{"compound": "ZrGaF7(010)", "space_group": "Cmme", "method": "r²SCAN", "molecular adsorption energy of CH4 with the functional used [eV]": -0.25}
{"compound": "V2O5(100)", "space_group": "C2", "method": "r2SCAN+rVV10", "molecular adsorption energy of CH4 with the functional used [eV]": -0.13}